Calculated properties

Within PBEsol, cubic rocksalt (B1) ZnO doped with titanium on 2.08% of the cation sites, charge-balanced by vacancies on 2.08% of the cation sites (fully relaxed, single Zn46TiO48 SQS) (remark: the same calculation in HSE06 missed its lab check) is found to have a calculated band gap Eg (counting any defect levels) of 0.9 eV. a 5-layer WS2 slab with the stacking sequence AbA BcB AbA CaC AcA (stacking listed bottom to top, anions in uppercase) was studied in rev-vdW-DF2 with spin-orbit coupling (remark: not checked against measurements), where its calculated band gap Eg equals 0.9 eV. polar Pca2₁ Hf0.5Zr0.5O2 containing Cd on 6.25% of cation sites together with compensating O-site vacancies on 3.12% of O sites (zero stress, one Hf15Zr15Cd2O62 SQS supercell, coherent switching, oxygen moving across the cation planes, Pbcm pathway) was studied in HSE06 on r2SCAN+rVV10 geometries, where its calculated band gap Eg (at the transition state) equals 4.4 eV. Within r2SCAN+rVV10, wurtzite AlN with Ca on 16.7% of the cation sites and Si on 16.7% of the cation sites ((0001) film at +3% biaxial strain, one quasi-random Al32Ca8Si8N48 cell) (remark: the same calculation in HSE06 missed its lab check) is found to have a calculated band gap Eg (counting any defect levels) of 2.6 eV. Within HSE06 on r2SCAN+rVV10 geometries, antipolar orthorhombic ZrO2 (space group Pbca) in which lanthanum and gadolinium substitute for 3.12% and 3.12% of the cations, respectively, and 1.56% of the oxygen sites are left empty to compensate (fully relaxed, single Zr30LaGdO63 SQS) (remark: not checked against measurements; 4f levels left out) is found to have a calculated band gap Eg (counting any defect levels) of 5.0 eV. Within r2SCAN+rVV10, zinc blende AlN doped with 20.8% B on the cation sites (fully relaxed, single Al38B10N48 SQS) (remark: the same calculation in HSE06 missed its lab check) is found to have a calculated band gap Eg (counting any defect levels) of 3.4 eV. Within HSE06 on r2SCAN+rVV10 geometries, polar Pca2₁ HfO2 containing Mg on 3.12% of cation sites together with compensating O-site vacancies on 1.56% of O sites ((111)-oriented film at +2% biaxial strain, single Hf31MgO63 special quasirandom structure) (remark: not checked against measurements) is found to have a calculated band gap Eg (counting any defect levels) of 5.4 eV. a heterobilayer with BN on top of polar CuBiP2Se6 (√7×√7 supercell stacked on 1×1 with a 19° rotation, lattice mismatch taken up by the polar layer, whose dipole points away from the BN on its side without Cu) was studied in optB86b-vdW (remark: not checked against measurements), where its calculated band gap Eg equals 1.2 eV. wurtzite AlN co-doped with Ca (8.33% of cation sites) and Ta (4.17% of cation sites) (zero pressure, single Al42Ca4Ta2N48 SQS realization, uniform (no nucleation or domain walls) switching through the layered hexagonal structure) was studied in HSE06 on r2SCAN+rVV10 geometries, where its calculated band gap Eg (at the transition state) equals 2.9 eV. Within r2SCAN+rVV10, layered hexagonal (held flat) GaN with Zn on 12.5% of the cation sites and Si on 12.5% of the cation sites (stress-free, one quasi-random Ga36Zn6Si6N48 cell) (remark: the same calculation in HSE06 missed its lab check) is found to have a calculated band gap Eg (counting any defect levels) of 1.4 eV. polar Pca2₁ Hf0.5Zr0.5O2 containing Y on 6.25% of cation sites together with compensating O-site vacancies on 1.56% of O sites (film orientation (001), biaxial strain -1%, one Hf15Zr15Y2O63 SQS, switching path: uniform, via tetragonal) was studied in HSE06 on r2SCAN+rVV10 geometries, where its calculated band gap Eg (at the transition state) equals 5.3 eV. polar Pca2₁ Hf0.5Zr0.5O2 containing Al on 6.25% of cation sites together with compensating O-site vacancies on 1.56% of O sites (film orientation (001), biaxial strain -3%, one Hf15Zr15Al2O63 SQS, switching path: uniform, via tetragonal) was studied in HSE06 on r2SCAN+rVV10 geometries, where its calculated band gap Eg (at the transition state) equals 5.3 eV. Within HSE06 on r2SCAN+rVV10 geometries, a rutile TiO2 supercell (16 formula units) containing 1 interstitial Li plus 1 Al substituting for Ti (most stable configuration found, cell and ions fully relaxed, Cm symmetry) (remark: not checked against measurements; the rutile cell can't hold a distortion that may lower it) is found to have a calculated band gap Eg of 3.5 eV. Within r2SCAN+rVV10, perovskite SrTiO3 with 1 Zr for Ti in 4 formula units ((001) film at +2% biaxial strain, space group P1) (remark: not checked against measurements; for one orientation of the dopants) is found to have a calculated band gap Eg of 3.0 eV. the 8-formula-unit SrTiO3 perovskite supercell with 5 Ba substituted for Sr (single SQS, zero stress, space group Cm) was studied in DD-PBE0 on r2SCAN+rVV10 geometries (remark: not checked against measurements), where its calculated band gap Eg equals 3.7 eV. TiO2 (anatase, 8 f.u.) with In on 2 of the Ti sites and 2 H in interstitial positions (energetically preferred among sampled configurations, mechanically free, P1 structure) was studied in HSE06 on r2SCAN+rVV10 geometries (remark: not checked against measurements), where its calculated band gap Eg equals 3.7 eV. Within HSE06 on r2SCAN+rVV10 geometries, calcium and zirconium co-doped zinc blende Al0.75Sc0.25N, 4.17 at.% Ca and 4.17 at.% Zr on the cation sublattice (fully relaxed, single Al32Sc12Zr2Ca2N48 SQS) (remark: this method missed its lab check) is found to have a calculated band gap Eg (counting any defect levels) of 3.6 eV. HfO2:Zr in the polar orthorhombic phase at 50% cation substitution, the dopants filling adjacent (010) cation planes in turn (σ = 0, Hf16Zr16O64 cell, uniform +P → tetragonal → −P switching) was studied in HSE06 on r2SCAN+rVV10 geometries, where its calculated band gap Eg (at the transition state) equals 6.0 eV. polar Pca2₁ ZrO2 containing Ni on 9.38% of cation sites together with compensating O-site vacancies on 4.69% of O sites (σ = 0, Zr29Ni3O61 SQS (one configuration), lowest path found for P reversal of 32 f.u., no constraint on the path) was studied in HSE06 on r2SCAN+rVV10 geometries, where its calculated band gap Eg (at the transition state) equals 4.4 eV. polar orthorhombic (Pca21) HfO2 with Be on 3.12% of the cation sites and compensating vacancies on 1.56% of the O sites ((001) film at 0% biaxial strain, one quasi-random Hf31BeO63 cell) was studied in PBEsol (remark: not checked against measurements), where its calculated band gap Eg (counting any defect levels) equals 3.8 eV. Si-doped polar orthorhombic ZrO2 (Pca2₁) with Si on 6.25% of cation sites (film orientation (001), biaxial strain -2%, one Zr30Si2O64 SQS, switching path: uniform, via tetragonal) was studied in HSE06 on r2SCAN+rVV10 geometries, where its calculated band gap Eg (at the transition state) equals 5.5 eV. Within r²SCAN, antipolar orthorhombic (Pbca) ZrO2 doped with 6.25 cat.% Gd, charge-compensated by oxygen vacancies on 1.56% of the O sites (polar-phase (111) in-plane lattice, ε∥ = +2%, this phase in its lowest-energy epitaxial orientation, single quasirandom Zr30Gd2O63 supercell) (remark: not checked against measurements; 4f levels left out) is found to have a calculated band gap Eg (counting any defect levels) of 4.2 eV. t-Hf0.5Zr0.5O2:La (P42/nmc) with 12.5% La on the cation sublattice and 3.12% charge-compensating V_O on the O sublattice (polar-phase (111) in-plane lattice, ε∥ = -2%, this phase in its lowest-energy epitaxial orientation, single quasirandom Hf14Zr14La4O62 supercell) was studied in HSE06 on r2SCAN+rVV10 geometries (remark: not checked against measurements; the tetragonal cell is distorted, and is tetragonal only on average), where its calculated band gap Eg (counting any defect levels) equals 5.4 eV. polar orthorhombic (Pca21) Hf0.5Zr0.5O2 with La on 3.12% of the cation sites, Al on 3.12% of the cation sites and compensating vacancies on 1.56% of the O sites (stress-free, one quasi-random Hf15Zr15LaAlO63 cell) was studied in HSE06 on r2SCAN+rVV10 geometries (remark: not checked against measurements), where its calculated band gap Eg (counting any defect levels) equals 5.1 eV.